Calculated properties

monoclinic ZrO2 [P21/c], Y on Zr's site next to Y on Zr's site, charge -1, spin 1/2, about C1 symmetry, nucleus: Zr with 7 O at 2.06 to 2.24 Å, 2.12 Å from the atom with the most spin; HSE06 (remark: this charge is never the stable one); ⁹¹Zr nuclear quadrupole coupling constant (NQCC) -13.7 MHz; η 0.80; net spin within the atom's Voronoi cell -0.017 electrons; s-projected spin magnetization within the atom's PAW sphere -0.003 electrons; PAW-sphere p spin population of the atom -0.001 electrons; d-projected spin magnetization within the atom's PAW sphere -0.014 electrons